First-principles data

amorphous InGaZnO4, O atom (bonded to 1 In and 3 Zn; 3.50 Å from the defect) at interstitial H (charge +1; as a hydroxyl; nearest metals Zn at 2.4 Å, Zn at 2.5 Å, Zn at 2.5 Å, In at 2.7 Å and Ga at 2.9 Å) by r2SCAN (remark: such values missed their lab check; a learned potential made the glass) → quadrupole coupling C_Q of ¹⁷O -2.31 MHz, field-gradient asymmetry η 0.42